First-principles data

compound  symmetry  case  theory  density of states within about 0.4 eV of the Fermi energy [states/eV per atom]
Y7Pt2Se2  Imm2  neutral Pt vacancy, 33-atom cell  HSE  0.628
trigonal Zr2S3  P-31c, No. 163  -  r²SCAN  0.422